Simulation summary

Crystal; Symmetry; Case; Method; Displacement of V from the lattice site [Å]
4H-silicon carbide; No. 186; vanadium incorporated on the C sublattice, 4H structure, vanadium shifted off the quasicubic carbon site to an interstitial-like position next to the vacancy, charge state +3; DFT (r2SCAN); 1.55